DFT results

ruthenium aluminide (space group #221), silicon atoms randomly occupying aluminum lattice sites, 11.8 per 100 lattice sites, or 24% of the Al sites
functional: DFT-PBEsol
shortest distance from Si to the nearest Si: 2.97 Å
shortest distance from Si to the nearest Al: 2.90 Å
shortest distance from Si to the nearest Ru: 2.45 Å
shortest distance from Al to the nearest Al: 2.88 Å
shortest distance from Al to the nearest Ru: 2.51 Å
shortest distance from Ru to the nearest Ru: 2.79 Å